DFT results

Q: What does PBE give for WTaCN [P3m1, trigonal]?
A: The a is 3.152 Å, the lattice constant c is 6.032 Å, the mass density is 12.50 g/cm^3 and the mean nearest-neighbour (NN) spacing is 1.995 Å.

Q: What does PBE give for beryllium zinc oxide (BeZnO2) [P3m1, trigonal]?
A: The heat of formation is -1.92 eV atom⁻¹.

Q: What does HSE06@PBE give for TlGeI3 [R3m, rhombohedral] (+0.8% uniaxial deformation along [0001])?
A: The calculated E_g is 1.36 eV.

Task: estimate the LDA result for In2TeP [Ama2].
Answer: density of electronic states g(E) within roughly 0.4 eV on either side of the Fermi level 0.274 states/eV per atom